DFT (r2SCAN) gives a Ga atom (bonded to 4 O; 3.70 Å from the defect) at an O vacancy (charge 0; the missing O was bonded to 2 In, 1 Ga and 1 Zn; nearest metals Ga at 2.0 Å, Zn at 2.5 Å, In at 2.6 Å, In at 2.9 Å and Zn at 3.3 Å) in amorphous InGaZnO4 of low density (4.75 g/cm³) (remark: not checked against measurements; a learned potential made the glass; with the core hole its sign may differ) a Ga 1s XPS binding energy shift (initial-state approximation) referenced to the mean of all Ga sites in the defect-free film of -0.20 eV and a change in the atom's initial-state Ga 1s binding energy on introducing the defect of 0.24 eV. DFT (r2SCAN) gives a Ga atom (bonded to 4 O; 3.37 Å from the defect) at an O vacancy holding one H (charge +1; as H on metal; the missing O was bonded to 3 Ga; nearest metals Ga at 1.8 Å, Ga at 2.0 Å, Ga at 2.9 Å, Ga at 3.0 Å and Ga at 3.4 Å) in Ga2O3 (amorphous) (remark: not checked against measurements; a learned potential made the glass; without the cell's charged background, about 0.2 eV higher per unit of positive charge; with the core hole its sign may differ) a Ga 1s XPS binding energy shift (initial-state approximation) referenced to the mean of all Ga sites in the defect-free film of 0.24 eV and a change in the atom's initial-state Ga 1s binding energy on introducing the defect of 0.11 eV.